Simulation summary

Na2TeBr3Cl3 [Cm] by HSE12 (remark: without LO-TO splitting) -> maximum zone-center phonon frequency (no LO-TO splitting) 276 cm^-1
TaNb3As2P2 [Cm], -3.6% biaxial strain in the (001) plane by DFT (r2SCAN) (remark: without LO-TO splitting) -> maximum zone-center phonon frequency (no LO-TO splitting) 413 cm^-1
rhombohedral ordered ZnS0.5Te0.5 [R3m] by Stillinger-Weber (force field) (remark: without LO-TO splitting) -> maximum zone-center phonon frequency (no LO-TO splitting) 438 cm^-1
rhombohedral Ca3Al2Te6 (calcium aluminum telluride) [R3] by MACE-MPA-0 (machine-learned potential) (remark: without LO-TO splitting) -> maximum zone-center phonon frequency (no LO-TO splitting) 319 cm^-1
orthorhombic Mg3V2O8 (magnesium vanadium oxide) [Cmce], uniaxial strain ε = +1.2% along [001] by DFT (r2SCAN) (remark: without LO-TO splitting) -> maximum zone-center phonon frequency (no LO-TO splitting) 925 cm^-1
monoclinic Cu2CdSiS2Te2 [C2] by DFT (LDA) (remark: without LO-TO splitting) -> maximum zone-center phonon frequency (no LO-TO splitting) 469 cm^-1
tetragonal Sr2RuAgN (strontium ruthenium silver nitride) [P4/mmm] by hybrid DFT (HSE06) (remark: without LO-TO splitting) -> maximum zone-center phonon frequency (no LO-TO splitting) 702 cm^-1
GaAlB2P4 [Amm2], -2% biaxial strain in the (001) plane by PET-MAD-S 1.6 (machine-learned potential) (remark: without LO-TO splitting) -> maximum zone-center phonon frequency (no LO-TO splitting) 706 cm^-1
Ag2HgSiSTe3 [Cm] by DFT (r2SCAN) (remark: without LO-TO splitting) -> maximum zone-center phonon frequency (no LO-TO splitting) 520 cm^-1
trigonal RbLaSnBr6 (rubidium lanthanum tin bromide) [P312], (11-20) biaxial strain, ε = +2% by DFT (r2SCAN) (remark: without LO-TO splitting) -> maximum zone-center phonon frequency (no LO-TO splitting) 164 cm^-1
trigonal TlHgInCl6 (thallium mercury indium chloride) [P312] by PET-MAD-S 1.6 (machine-learned potential) (remark: without LO-TO splitting) -> maximum zone-center phonon frequency (no LO-TO splitting) 270 cm^-1
monoclinic Cs2Al2P2S [C2/m] by DFT-PBEsol (remark: without LO-TO splitting) -> maximum zone-center phonon frequency (no LO-TO splitting) 432 cm^-1
hexagonal CoGe (cobalt germanide) [P6/mmm] by HISS (remark: without LO-TO splitting) -> maximum zone-center phonon frequency (no LO-TO splitting) 406 cm^-1
trigonal MgCd2O3 (magnesium cadmium oxide) [P-3m1] by DFT-PBEsol (remark: without LO-TO splitting) -> maximum zone-center phonon frequency (no LO-TO splitting) 496 cm^-1
hexagonal In2Sb (indium antimonide) [P63/mmc], keeping the In2Bi lattice by MACE-MPA-0 (machine-learned potential) (remark: without LO-TO splitting) -> maximum zone-center phonon frequency (no LO-TO splitting) 87 cm^-1
PbCl2-type SrF2 by DFT-PBEsol (remark: without LO-TO splitting) -> maximum zone-center phonon frequency (no LO-TO splitting) 370 cm^-1 [experiment: SrF2 (fluorite, Fm-3m): highest zone-centre phonon 383 cm⁻¹ (300 K)]
hexagonal WMoS2Se2 [P-6m2] by HSE06+D3(BJ) (remark: without LO-TO splitting) -> maximum zone-center phonon frequency (no LO-TO splitting) 457 cm^-1
trigonal BaMnWO6 (barium manganese tungsten oxide) [P312], uniaxial strain ε = -2% along [11-20] by DFT (r2SCAN) (remark: without LO-TO splitting) -> maximum zone-center phonon frequency (no LO-TO splitting) 805 cm^-1
trigonal CaAs2O6 [P-31m] by DFT-PBEsol (remark: without LO-TO splitting) -> maximum zone-center phonon frequency (no LO-TO splitting) 727 cm^-1
monoclinic Na2ScAsS4 [P2/m] by hybrid DFT (HSE06) (remark: without LO-TO splitting) -> maximum zone-center phonon frequency (no LO-TO splitting) 332 cm^-1
NaSc2BiO6 [R3], at 8 GPa by revPBE0+SOC (remark: without LO-TO splitting) -> maximum zone-center phonon frequency (no LO-TO splitting) 695 cm^-1
orthorhombic GaInAsSb [Pmm2] by PET-OMAD-S (machine-learned potential) (remark: without LO-TO splitting) -> maximum zone-center phonon frequency (no LO-TO splitting) 219 cm^-1
rhombohedral La2NiTe (lanthanum nickel telluride) [R-3m] by hybrid DFT (HSE06) (remark: without LO-TO splitting) -> maximum zone-center phonon frequency (no LO-TO splitting) 141 cm^-1
Ca2H2BrI [P4mm] by PBEsol+D3(BJ) (remark: doubtful: it relaxed to a cell whose proportions differ from the given one's by over 8%; without LO-TO splitting) -> maximum zone-center phonon frequency (no LO-TO splitting) 1010 cm^-1